Simulation summary

Within dielectric-dependent range-separated hybrid r²SCAN, an in-plane Se divacancy in free-standing monolayer GaSe is found to have a thermodynamically stable charge state with the Fermi level at mid-gap of 0.00 e, a largest stable q (signed) of 2 e and a most negative stable charge state of -2 e. Within HSE, substrate-free 1L 2H-MoSe2 with one Ru adatom is found to have a thermodynamically stable charge state with the Fermi level at mid-gap of 0.00 e, a largest stable q (signed) of 1 e and a most negative stable charge state of -1 e.